DFT results

| Crystal | Method | γ_int [J m⁻²] |
|---|---|---|
| Ir on Ga2AsSb(001) | r2SCAN meta-GGA | 0.72 |
| Ni2B on GaSb(001) | r2SCAN meta-GGA | 1.08 |
| V2AlC/Si(001) | r2SCAN meta-GGA | 0.84 |
| MgIr2/ZnTe(110) | r2SCAN meta-GGA | 0.38 |
| VP/Si(111) | r2SCAN meta-GGA | 1.62 |
| Zr3Si2 on c-BN(001) | r2SCAN meta-GGA | 3.66 |
| Nb3Ir/Cd2SeTe(001) | r2SCAN meta-GGA | 0.80 |
| RuSb/AlGaN2(000-1) | r2SCAN meta-GGA | 2.14 |
| YCu5/GaSb(001) | r2SCAN meta-GGA | 0.02 |
| Mo/BP(110) | r2SCAN meta-GGA | 1.83 |
| NbCr2/c-BN(001) | r2SCAN meta-GGA | 3.45 |
| PdCu3/β-Ga2O3(100) | r2SCAN meta-GGA | 1.69 |